Computed values

C4 Pb1 Si3 in P3m1
functional: GGA-PBEsol
elastic constant C13: 62.07 GPa
elastic constant C33: 443.7 GPa
elastic constant C44: 103.6 GPa